| compound | space group | theory | result |
|---|---|---|---|
| La2YMgFe | P4/mmm | r²SCAN | E_f 0.14 eV/atom |
| cubic HfVRhAl | F4̄3m, cubic | r²SCAN | average vanadium spin moment with its induced spin polarisation included 3 μ_B |
| monoclinic Cs₂GeTeS₂ | C2/m, monoclinic | r²SCAN+rVV10 | NN Ge–S separation 2.16 Å; NN Ge–Te separation 2.52 Å; NN Cs–S separation 3.43 Å |
| Tl3Mn2VTe6 | C2/m | r²SCAN+rVV10 | volume 28.2 Å^3/atom |
| triclinic Cr₇(PO₄)₆ | P1̄, triclinic | r²SCAN+U | elastic modulus c24 -4.2 GPa; elastic modulus c25 0.9 GPa; elastic modulus c26 -16.2 GPa; elastic modulus c34 -10.4 GPa; elastic modulus c35 -11.3 GPa; elastic modulus c36 4.8 GPa |
| tetragonal Zr₂RhPt₃Si₄ | P4̄m2, tetragonal | r²SCAN | NN Pt–Si separation 2.36 Å; NN Rh–Si separation 2.44 Å; NN Zr–Si separation 2.87 Å |
| monoclinic C₂H₂N₆ | P2₁/c, monoclinic | r²SCAN+rVV10 | K/G 2.01; longitudinal speed of sound 4.77 km/s; transverse acoustic velocity 2.61 km/s; mean sound velocity vm 2.91 km/s; T_Debye 411 K; lower limit of lattice thermal conductivity 1.3 W/(m K) |
| trigonal ordered Cs₀.₅Rb₁.₅KBi | P3m1, trigonal | r²SCAN+rVV10 | NN K–Bi separation 3.60 Å; NN Rb–Bi separation 3.81 Å; NN Cs–Rb separation 3.84 Å; dNN(Rb–Rb) 3.85 Å |
| monoclinic BiMnF₅ | C2/c, monoclinic | r²SCAN+U | volume 13.1 Å^3/atom |
| orthorhombic TiCoNiRh | Pmmm, orthorhombic | r²SCAN | net magnetization 0.39 T; degree of spin polarisation at the Fermi energy -54 % |
| monoclinic AgZn₃(CO₃)₄ | C2, monoclinic | r²SCAN | K/G 2.77; longitudinal speed of sound 6.25 km/s; transverse acoustic velocity 3.09 km/s; mean sound velocity vm 3.46 km/s; T_Debye 476 K; lower limit of lattice thermal conductivity 1.5 W/(m K) |
| CuNiIO6 | P42nm | r²SCAN | average Bader volume per Cu atom 7.7 Å^3; average Bader volume per Ni atom 7.9 Å^3; average Bader volume per I atom 8.9 Å^3; average Bader volume per O atom 11.4 Å^3 |
| orthorhombic Eu₃BeO₅ | Pnma, orthorhombic | r²SCAN | imaginary dielectric function ε2 (interband only) at 3 eV 0.45; imaginary dielectric function ε2 (interband only) at 5 eV 1.2 |
| tetragonal SrYSn₆ | P4/mmm, tetragonal | r²SCAN | 4d-projected local density of states at the Fermi level per eV per strontium atom 0.21; 4d-projected local density of states at the Fermi level per eV per yttrium atom 0.47; 5s-projected local density of states at the Fermi level per eV per tin atom 0.062; 5p-projected local density of states at the Fermi level per eV per tin atom 0.33 |
| orthorhombic Li₄Lu₂O₅ | Cmmm, orthorhombic | r²SCAN | NN Li–O separation 2.05 Å; NN Lu–O separation 2.11 Å |
| orthorhombic Sr₂AuSn₃ | Fmmm, orthorhombic | r²SCAN | resistivity–mean free path product along the worst axis 130 ×10⁻¹⁶ Ω m² |